DFT results

1. tetragonal magnesium fluoride, antimony-for-magnesium substitution: r2SCAN meta-GGA Bader charge on Sb for defect charge state q = +3 3.45 e, Bader charge on Sb for defect charge state q = +2 2.85 e, Bader charge on Sb for defect charge state q = +1 2.32 e, Bader charge on Sb for defect charge state q = 0 1.63 e, Bader charge on Sb for defect charge state q = -1 0.89 e, Bader charge on Sb for defect charge state q = -2 0.14 e